Calculated properties

gas-phase reaction SeH(vinyl) → Se + C2H4 by PBE0-D3(BJ) -> modulus of the imaginary harmonic frequency of the transition structure 833 cm⁻¹, length of the Se-H bond being cleaved at the first-order saddle point 1.932 Å, length of the Se-C bond being cleaved at the first-order saddle point 1.956 Å, forming C-H bond length in the transition state 1.161 Å
a Ga dangling bond (backed by two As and one O) near the interface of Al2O3 on cation-terminated In0.5Ga0.5As(001), 0.5 Å into the In0.5Ga0.5As from interface 2, the lower cation-terminated (001) face of In0.5Ga0.5As against Al2O3, total charge 0, reaction: Ga• + HCl → Ga-Cl + H by r2SCAN + transition-state theory with a kT/h prefactor (remark: one path at one site in one model; the dangling bond's spin starts on another atom; the released atom ends up bonded, not free; the products have a lower arrangement; not checked against measurements) -> base-10 logarithm of the reverse rate constant (s⁻¹) including zero-point energy at 125 °C -0.2, base-10 logarithm of the reverse rate constant (s⁻¹) including zero-point energy at 400 °C 5.4
the reaction CH2NH* → CH2N* + H* on Ni(111) by harmonic transition-state theory on r2SCAN+rVV10//rev-vdW-DF2 (remark: the same calculation in rev-vdW-DF2 missed its lab check on barriers) -> 200 °C forward rate constant, log10(k/s⁻¹) 6.1, 300 °C forward rate constant, log10(k/s⁻¹) 7.3, 400 °C forward rate constant, log10(k/s⁻¹) 8.2, log₁₀(k_−1/s⁻¹), reverse step, per site with θ = 1 for each reacting adsorbate, T = 300 °C 2.4, log10 of the reactive sticking probability at 300 °C 0.0
metathesis reaction IrF6 + AlCl3 → IrClF5 + AlCl2F in the gas phase by r2SCAN-D4//ωB97X-D3(BJ) (remark: not checked against measurements; strong spin-orbit coupling is left out) -> ΔH of reaction at 298 K -57.5 kJ/mol
PEt3 adsorbed on α-cristobalite SiO2(101) with 4.9 single silanols per nm², molecularly adsorbed at 0.61 per nm² by rev-vdW-DF2//r2SCAN+rVV10 (remark: the same calculation in r2SCAN+rVV10 missed its lab check) -> adsorption energy E_ads (negative = exothermic) -0.81 eV
vacancy left by removing one Si atom from the Ni/Si-terminated (010) surface of MnP-type NiSi, surface reconstruction not considered by PBEsol + transition-state theory with r2SCAN vibrations (remark: the same calculation in r2SCAN missed its lab check on pure metals' adatoms; its lowest form is 2 × Si vacancy plus Si on Ni's site plus Ni adatom; a lower form of the defect may exist; this ideal face wouldn't be stable in equilibrium) -> log10[Dd (cm²/s)] across [100] at T = 300 °C -9.4, log₁₀ δD (surface mass transport, cm³/s, 100 °C, across [100], stoichiometric) -34.7, log₁₀ δD (surface mass transport, cm³/s, 300 °C, across [100], stoichiometric) -25.7, log₁₀ δD (surface mass transport, cm³/s, 400 °C, across [100], stoichiometric) -23.2
calcium impurity occupying the lead site at a head-to-tail 90° domain wall parallel to (101) in the tetragonal phase of PbTiO3, DW area 89 Å² per defect, defect charge state 0, frac. coords. (0, 0, 0) in the nonpolar parent cell by PBEsol on r2SCAN+rVV10 geometries (remark: not checked against measurements) -> domain-wall binding energy of the defect (positive = bound) 0.001 eV, magnitude of the defect energy difference between the two domains 0.002 eV
gaseous InH2(NiPr2), name: (diisopropylamido)dihydridoindium by ωB97X-D3(BJ) -> In–H distance (center to ligand) 1.713 Å, In–N distance 2.011 Å, bond angle ∠(H–In–H) 127 deg, smallest angle subtended at indium by its hydrogen and nitrogen neighbours 113 deg, max. bond angle H-In-N 120 deg
monoclinic ZrO2, space group P21/c, with Ti substituted on 6.25% of the cation sublattice, epitaxial constraint: polar phase (001), biaxial strain +1%, orientation of lowest energy for this phase, 1 SQS, Zr30Ti2O64 by DFT (r2SCAN) (remark: not checked against measurements) -> energy above the polar Pca2_1 film -39.8 meV per formula unit
TaAs (I41md), free-standing 0.8 nm diameter [100] nanowire, 10 atoms per repeat, as Ta5As5, 300 K, current along the wire by PBEsol on rescaled r2SCAN geometries (remark: not checked against measurements) -> ballistic Landauer conductance at μ − EF = -0.2 eV 2.33 G₀, ballistic Landauer conductance at μ − EF = -0.1 eV 2.01 G₀, ballistic Landauer conductance at μ − EF = +0.1 eV 2.92 G₀, ballistic Landauer conductance at μ − EF = +0.2 eV 3.95 G₀
H-Si(111) surface with each top Si atom singly terminated, etch step (*Si)GeF3 + HCl(g) → *SiH + GeClF3(g) (HCl breaking the last Ge-Si back bond), computational cell spanning 1.15 nm² in the surface plane by transition-state theory on HSE06-D3(BJ)//r2SCAN+rVV10 with a CCSD(T) cluster correction (remark: r2SCAN+rVV10 missed its lab check on barriers; a lower path may exist) -> log10 reaction rate (s⁻¹ per free site, from gas, 1 Torr, 25 °C) -33.4, log10 reaction rate (s⁻¹ per free site, from gas, 1 Torr, 250 °C) -18.0, log10 reaction rate (s⁻¹ per free site, from gas, 1 Torr, 600 °C) -9.6, decadic logarithm of the barrier-crossing rate constant in s⁻¹ from the adsorbed state at 25 °C -27.8, decadic logarithm of the barrier-crossing rate constant in s⁻¹ from the adsorbed state at 250 °C -10.9
(110) facet of MgF2, reaction Mg(CO)2* + 2 F* → Mg vacancy + MgF2(CO)2(g) at a top Mg atom (originally bonded to 5 F), simulation cell with a 1.58 nm² cross-section parallel to the surface by HSE06-D3(BJ)//r2SCAN+rVV10 (remark: not checked against measurements; a state may be metastable) -> energy required for desorption of the etch product 3.97 eV
aqueous conversion of [Ni(NH3)4(H2O)2]²⁺ (octahedral, triplet) to [Ni(NH3)4(H2O)]²⁺ (square pyramidal, triplet), H₂O(l) used to balance the equation by LC-ωPBE-D3(BJ)/SMD//B3LYP-D4 with no outer waters (remark: not checked against measurements) -> standard ΔG at 25 °C 9.1 kJ/mol
an interstitial N2 molecule in amorphous In-Ga-Zn oxide (In:Ga:Zn = 1:4:1), at a site beside a void where it rests at charge 0 as an N2 molecule, with N bonded to no metal, and N bonded to no metal, Fermi level at the conduction band minimum, against N2 gas by HISS (remark: a learned potential made the glass; not checked against measurements; without dispersion; one site in one model) -> E_form, charge state 0 1.90 eV
the gas-phase dissociative ionization e⁻ + SeH(CF3) → Se(CF3) + H⁺ + 2 e⁻ by B2GP-PLYP-D3(BJ)//ωB97X-D3(BJ) (remark: not checked against measurements) -> thermodynamic threshold (T = 0 K) 16.78 eV
SiH3OCH3(ads) → SiH2OCH3(ads) + H(ads) on Si-terminated TaSi2(10-12) by r2SCAN+rVV10//rev-vdW-DF2 (remark: the same calculation in rev-vdW-DF2 missed its lab check) -> Ea from the adsorbed reactant 0.06 eV, saddle-point energy with respect to the gaseous reactant -1.23 eV
β-Si3N4(0001) covered with NH2 (6.0 nm⁻²) and NH (6.0 nm⁻²), band of the wag of NH2 bonded to Hf and Si (mixed with the Si-N stretch of NH2 bonded to Hf and Si; the lower in wavenumber of 2 such; one mode per cell) at the reacting site after the step N-H* + Hf(OMe)4 → N-Hf(OMe)3* + MeOH, cell covering 1.5 square nanometres by DFT-PBEsol (remark: not checked against measurements; the product may have lower forms; rough, from few k-points) -> per-cell infrared absorption intensity summed over x and y in the surface plane 590 km/mol
InGaZnO4 in a low-density amorphous state at 5.53 g/cm³, In atom (neighbours O at 2.03, 2.07, 2.17, 2.18 and 2.23 Å; nearest metal Ga at 2.94 Å; 2.26 Å from the defect) at an O vacancy (charge +1; the missing O was bonded to 3 In and 1 Ga; nearest metals Ga at 1.8 Å, In at 2.3 Å, In at 2.5 Å, In at 2.7 Å and Ga at 3.3 Å) by HSE06 on r2SCAN geometries (remark: not checked against measurements; a learned potential made the glass; this method's Ga and In couplings were 30 to 70% too small in two measured radicals; the isotropic part lacks core polarization; this form is never the stable one in HSE06) -> A_iso(¹¹⁵In) -1.0 MHz, A_min(¹¹⁵In) (hyperfine principal value of smallest magnitude) -9.1 MHz, ¹¹⁵In HFCC (intermediate-magnitude principal component) -10.5 MHz, ¹¹⁵In HFCC (largest-magnitude principal component) 16.7 MHz
hydroxylated monoclinic HfO2(-111), with 2.3 terminal OH and 2.3 bridging OH per nm², reaction O-Hf(C5H5)(NMe2)2* + O3 → O-Hf(C5H5)(NMe2)(NMeCH2-OOOH)* (oxidant's insertion; following O-H* + HfCp(NMe2)3 → O-Hf(C5H5)(NMe2)2* + HNMe2; the grafted Hf is bonded to two O of the surface), 1.31 nm² cell by RPBE//r2SCAN+rVV10 (remark: not checked against measurements; a barrierless path may exist; a higher saddle may lie on the way; an electron probably moves on adsorption; its electronic state is in doubt; one determinant describes ozone poorly; the surface has already gained unpaired spins) -> activation energy with respect to the adsorbed reactant 0.89 eV
first transition state in the aqueous cleavage of the Si-N bond of Si(NH2)2F-NHSiH3 (a cluster model of silicon nitride) by acid hydrolysis with H3O⁺, no further explicit waters, etchant at 1 mol/L, associative path; at this point: Si-O forms and H transfer by B3LYP-D4/C-PCM -> d(Si–N) for the bond to the leaving group 1.692 Å, abs(ν_imag) 1420 cm⁻¹, bond-forming Si–O distance 1.904 Å, angle of the bond being formed to the leaving-group bond 91 deg
gas-phase reaction CoI(CO)4 → Co(CO)4 + I by a collision-limit estimate on r2SCAN-D4//PBE0-D3(BJ) (remark: not checked against measurements) -> log10 of an upper bound on the high-pressure rate constant in s⁻¹ at 200 °C -0.3, log10 of an upper bound on the high-pressure rate constant in s⁻¹ at 300 °C 2.7, log10 of an upper bound on the high-pressure rate constant in s⁻¹ at 400 °C 4.9
gas-phase reaction TaH(OMe)4 → Ta(OMe)3 + MeOH by PBE0-D3(BJ) (remark: not checked against measurements) -> enthalpy change of the reaction at 298 K 249.8 kJ/mol, molar reaction entropy Δ_rS_m at 298 K and 1 bar 213 J/(mol K)
HfSiO4 (I41/amd), Sb on Hf's site, in its lowest form at each charge by DFT (r2SCAN) (remark: not checked against measurements) -> trace of the relaxation volume tensor for q = -1, EF at the VBM 11.4 Å3, relaxation volume of the defect with charge -1, electron chemical potential at the CBM 7.5 Å3, linear strain dependence of the formation energy under in-plane biaxial tension on (001), defect charge -1, Fermi level pinned at the valence band edge -218 meV/%, formation energy change per unit tensile strain under [100] uniaxial stress, q = -1, EF at the valence band maximum -104 meV/%
amorphous mixed oxide of indium, gallium and zinc in the atomic proportions 2:1:1, In atom (bonded to 5 O; 3.51 Å from the defect) at an O vacancy holding one H (charge -1; as H on metal; the missing O was bonded to 4 In; nearest metals In at 1.9 Å, In at 2.4 Å, In at 2.7 Å, In at 2.9 Å and In at 3.5 Å) by DFT (r2SCAN) (remark: such values missed their lab check, which had only other elements; a learned potential made the glass; it may ionize in a larger cell; metals trap two of the electrons, and in HSE06 such forms are almost never as stable as charge +1) -> quadrupole coupling constant C_Q of ¹¹⁵In 206 MHz, EFG asymmetry parameter η 0.39
the aqueous cleavage of the Si-N bond of Si(NH2)2F-NH2 (a cluster model of silicon nitride) by water, 3 further explicit waters, in pure water, associative path by ωB97M-V/SMD//B3LYP-D4 (remark: this method missed its lab check) -> reactant-complex free energy at 25 °C, referenced to the free reactants 18.5 kJ/mol, ΔG of TS1 for Si-O bond formation at 25 °C with respect to the separate reactants 43.1 kJ/mol, Gibbs energy change from the separated reactants to the first intermediate (adduct) at 25 °C 42.5 kJ/mol, ΔG(separated reactants → TS2) at 25 °C with 3 H transfers in TS2 67.4 kJ/mol, Gibbs free energy of the second intermediate (adduct) relative to the separated reactants at 25 °C -25.5 kJ/mol, relative Gibbs energy of TS3 (Si-N scission, 25 °C, separated reactants = 0) -0.9 kJ/mol
H12Si108 model of a-Si:H with 10% H, reaction Si-Si + H2 → Si-H + H-Si of one molecule with one Si-Si bond, at one 2.34 Å bond picked for a low transition state, with the attacked Si bonded to 4 Si, and the leaving Si to 4 Si at angles of 93°, 104° and 139° to the bond, before the molecule comes by r2SCAN+rVV10 (remark: a learned potential made the glass) -> net charge on the attacked Si by Bader partitioning -0.02 e, Bader charge on the leaving Si atom 0.07 e
monoclinic Al7BN8 (No. 8), W-on-Al substitution (W(Al)), ordered-alloy cell, site 4b, N coordination number 4, mean interatomic distance to these N atoms 1.90 Å by DD-RSH-CAM (remark: the carriers may be the host's own; a charge may not be stable) -> lower limit of the stable charge states -2 e
one Hf atom on unsupported 1T-PtSe2 monolayer with one missing Pt atom, deposited from above, final relaxed position, 47 atoms in the periodic sheet by HSE06+rVV10 on r2SCAN+rVV10 geometries -> ε_HOMO relative to E_vac on the atom's side -6.01 eV, LUMO level, with the atom-side vacuum level as zero -4.28 eV
zinc-blende Ge0.5Si0.5, Pb-on-Si substitution (Pb(Si)) by DFT (r2SCAN) -> net atomic charge of Pb from Bader analysis, defect charge state 0 0.09 e
gaseous HfCp2F2, name: bis(cyclopentadienyl)difluorohafnium by binary-encounter-Bethe (BEB) theory on Hartree-Fock orbitals with an ωB97M-V threshold (remark: not checked against measurements; Hartree-Fock's electronic state may differ from DFT's) -> electron-impact ionization rate constant (Maxwellian EEDF, Te = 2 eV) 7.3e-16 m³/s, electron-impact ionization rate constant (Maxwellian EEDF, Te = 3 eV) 5.2e-15 m³/s, electron-impact ionization rate constant (Maxwellian EEDF, Te = 5 eV) 3.1e-14 m³/s, electron-impact ionization rate constant (Maxwellian EEDF, Te = 10 eV) 1.6e-13 m³/s
gaseous Hf(NMe2)2(OiPr), name: bis(dimethylamido)(isopropoxo)hafnium by ωB97M-V without VV10//ωB97X-D3(BJ) (remark: not checked against measurements) -> mean static electronic polarizability volume α′ 25.0 Å3
gaseous Ge(OH)(hfac), name: (hexafluoroacetylacetonato)(hydroxo)germanium by binary-encounter-Bethe (BEB) theory on Hartree-Fock orbitals with an ωB97M-V threshold (remark: not checked against measurements) -> total ionisation cross section σ_ion for 10 eV electrons 0.00683 Å², total ionisation cross section σ_ion for 12 eV electrons 0.384 Å², total ionisation cross section σ_ion for 15 eV electrons 1.19 Å², total ionisation cross section σ_ion for 20 eV electrons 3.29 Å², total ionisation cross section σ_ion for 30 eV electrons 8.90 Å², total ionisation cross section σ_ion for 50 eV electrons 15.4 Å²